[r2SCAN] DyPt₄In in F-43m, cubic: interband ε_2 at 0.5 eV = 88, interband ε_2 at 0.75 eV = 34, interband ε_2 at 1 eV = 29, interband ε_2 at 1.25 eV = 26, interband ε_2 at 1.5 eV = 30, interband ε_2 at 2 eV = 27
[r2SCAN] LaAgZnGe2 in I-4m2: interband ε_2 at 0.5 eV = 27, interband ε_2 at 0.75 eV = 23, interband ε_2 at 1 eV = 23, interband ε_2 at 1.25 eV = 21, interband ε_2 at 1.5 eV = 18, interband ε_2 at 2 eV = 17
[r2SCAN+rVV10] Sr₂IrAl in R3m, rhombohedral: interband ε_2 at 0.5 eV = 70, interband ε_2 at 0.75 eV = 36, interband ε_2 at 1 eV = 13, interband ε_2 at 1.25 eV = 8.4, interband ε_2 at 1.5 eV = 6.3, interband ε_2 at 2 eV = 12
[r2SCAN] ScPdAgAu in I-4m2: interband ε_2 at 3 eV = 15, interband ε_2 at 5 eV = 7.6
[r2SCAN] Sc₄ZrGa₅ in P4/mmm, tetragonal: interband ε_2 at 3 eV = 17, interband ε_2 at 5 eV = 12
[r2SCAN] Ca₂Pt₃AgSi₄ in P-4m2, tetragonal: interband ε_2 at 0.5 eV = 73, interband ε_2 at 0.75 eV = 56, interband ε_2 at 1 eV = 41, interband ε_2 at 1.25 eV = 24, interband ε_2 at 1.5 eV = 21, interband ε_2 at 2 eV = 11
[r2SCAN] Y₂RhGa₂ in C2/m, monoclinic: interband ε_2 at 3 eV = 8.9, interband ε_2 at 5 eV = 7.4
[r2SCAN] ZrTc2 in P63/mmc: interband ε_2 at 0.5 eV = 83, interband ε_2 at 0.75 eV = 74, interband ε_2 at 1 eV = 62, interband ε_2 at 1.25 eV = 49, interband ε_2 at 1.5 eV = 48, interband ε_2 at 2 eV = 34
[r2SCAN] ordered Hf₀.₅Zr₀.₅Fe in P4/mmm, tetragonal: interband ε_2 at 0.5 eV = 34, interband ε_2 at 0.75 eV = 39, interband ε_2 at 1 eV = 40, interband ε_2 at 1.25 eV = 33, interband ε_2 at 1.5 eV = 26, interband ε_2 at 2 eV = 22
[r2SCAN] ScHfZnGa in F-43m, cubic: interband ε_2 at 3 eV = 16, interband ε_2 at 5 eV = 6.7
[r2SCAN] Ni₃P in Pnma, orthorhombic: interband ε_2 at 3 eV = 11, interband ε_2 at 5 eV = 6.4
[r2SCAN] Co₂PdPt in Cmmm, orthorhombic: interband ε_2 at 3 eV = 13, interband ε_2 at 5 eV = 5.9
[r2SCAN] Sr₂Rh₃PdAs₄ in P-4m2, tetragonal: interband ε_2 at 0.5 eV = 62, interband ε_2 at 0.75 eV = 42, interband ε_2 at 1 eV = 28, interband ε_2 at 1.25 eV = 26, interband ε_2 at 1.5 eV = 17, interband ε_2 at 2 eV = 8.4
[r2SCAN] TiVAl₂ in P4/mmm, tetragonal: interband ε_2 at 0.5 eV = 38, interband ε_2 at 0.75 eV = 27, interband ε_2 at 1 eV = 34, interband ε_2 at 1.25 eV = 35, interband ε_2 at 1.5 eV = 26, interband ε_2 at 2 eV = 21
[r2SCAN] Ca₂LaZn₃ in Cmmm, orthorhombic: interband ε_2 at 0.5 eV = 79, interband ε_2 at 0.75 eV = 46, interband ε_2 at 1 eV = 30, interband ε_2 at 1.25 eV = 21, interband ε_2 at 1.5 eV = 17, interband ε_2 at 2 eV = 15
[r2SCAN+rVV10] LaSe₂S in Cmcm, orthorhombic: interband ε_2 at 0.5 eV = 34, interband ε_2 at 0.75 eV = 7.0, interband ε_2 at 1 eV = 3.0, interband ε_2 at 1.25 eV = 2.1, interband ε_2 at 1.5 eV = 1.6, interband ε_2 at 2 eV = 1.3
[r2SCAN] Pd2Zn in I4/mmm: interband ε_2 at 3 eV = 8.8, interband ε_2 at 5 eV = 5.4
[r2SCAN] Mg3IrAg in Cmcm: interband ε_2 at 3 eV = 12, interband ε_2 at 5 eV = 3.3
[r2SCAN] La3Ir2Ga4 in C2/m: interband ε_2 at 3 eV = 14, interband ε_2 at 5 eV = 8.7
[r2SCAN] Zr2PdPtCu2In2 in P-4m2: interband ε_2 at 3 eV = 13, interband ε_2 at 5 eV = 14
[r2SCAN] Ti4Fe3Pt in P4/mmm: interband ε_2 at 0.5 eV = 37, interband ε_2 at 0.75 eV = 36, interband ε_2 at 1 eV = 33, interband ε_2 at 1.25 eV = 31, interband ε_2 at 1.5 eV = 31, interband ε_2 at 2 eV = 19
[r2SCAN] NbPN₃ in Amm2, orthorhombic: interband ε_2 at 0.5 eV = 0.00, interband ε_2 at 0.75 eV = 0.00, interband ε_2 at 1 eV = 0.00, interband ε_2 at 1.25 eV = 0.00, interband ε_2 at 1.5 eV = 0.04, interband ε_2 at 2 eV = 3.7
[r2SCAN] Ni₈Ge₂B₃ in Pmmn, orthorhombic: interband ε_2 at 3 eV = 12, interband ε_2 at 5 eV = 9.5
[r2SCAN+rVV10] Ni3PdSe8 in C2/m: interband ε_2 at 0.5 eV = 12, interband ε_2 at 0.75 eV = 15, interband ε_2 at 1 eV = 27, interband ε_2 at 1.25 eV = 28, interband ε_2 at 1.5 eV = 28, interband ε_2 at 2 eV = 21